DFT results

At the DFT-HSE06 level, PdV2O6 (P-1, No. 2) shows a calculated least direct gap of 2.25 eV.
According to DFT-r2SCAN, SrCdHf7O16 (R3) has a shear modulus of 90 GPa and a Young's modulus of 233 GPa.
At the DFT-r2SCAN level, a (100)-oriented Y3Mg2Ru surface (Cmmm, No. 65) shows a work function of 3.28 eV.
At the DFT-r2SCAN level, a (111)-oriented A-site-ordered perovskite YCu3V4O12 surface shows a surface energy of 1.13 J/m2.
At the DFT-r2SCAN level, a neutral Fe-site vacancy (V_Fe) in Zr2MnFe3 (R-3m, No. 166) (Fe-rich growth conditions) shows a defect formation energy of 2.99 eV.
According to DFT-r2SCAN, a (110)-oriented thorium disilicide surface (I41/amd, No. 141) has a work function of 3.72 eV.
According to DFT-r2SCAN, a (310)-oriented cubic perovskite RbPaO3 surface has a surface energy of 1.03 J/m2.
According to r2SCAN+rVV10, Sc3Al2B2 (Cmmm, No. 65) (remark: the magnetic order is undecided) has a largest atomic moment of 0.17 μB, a magnetisation of 0.00 T, a size of the spin polarisation at Fermi level of 0.00 % and a lead of parallel spins over the best other order of -6 meV per magnetic atom.
At the DFT-r2SCAN level, LaCoSb2 (P4/nmm, No. 129) shows a mean energy of a set of vacancies of 0.91 eV.
At the DFT-HSE06 level, β-cadmium diphosphide shows an energy of formation of -0.20 eV/atom.
At the the study of a defect (r2SCAN+rVV10, along one configuration coordinate) level, Ni replacing Ga (Ni_Ga) in gallium sesquitelluride (Cc, No. 9) shows a width of the defect's emission band at half its height, at 300 K of 0.21 eV and a defect's Huang-Rhys factor of 10.1.
At the DFT-r2SCAN level, Ca2Pd2In (C2/c, No. 15) shows a net moment of 0.00 μB/atom.
At the DFT-r2SCAN level, a H interstitial defect (H_i) in NbGeSb (P4/nmm, No. 129) shows a binding energy of one added H atom of -1.20 eV, a volume that one added H atom takes up of 4.0 Å³ and a change of the cell's net moment with one H atom added of 0.00 μB.
According to DFT-r2SCAN, the (110) surface of Nb5Cu (P4/mmm) has a work function of 4.49 eV.
At the DFT-r2SCAN level, RhBiSb (P21/c, No. 14) shows a density of 10.20 g/cm³, an energy above competing phases of -11 meV/atom, a cohesive energy of 3.78 eV/atom and a states at Fermi level of 0.09 per eV per atom.
At the r2SCANh level, LuAg40Sb7S32 (Cm, No. 8) shows a calculated band gap of 1.48 eV.